Crystal	Space group	Case	Theory	Result
Sc2AlGaO6	Cm	on the lattice of In2AlGaO6	DFT (PBEsol)	mean distance to the nearest neighbour 1.952 Å; mean distance from the Sc site to its first shell of neighbours 2.090 Å
delta2-molybdenum mononitride	-	(0001) in-plane biaxial strain of +1%, no out-of-plane cell relaxation	DFT (PBEsol)	mean distance to the nearest neighbour 2.172 Å; shortest distance from Mo to its first shell of neighbours 2.172 Å; longest distance from Mo to its first shell of neighbours 2.172 Å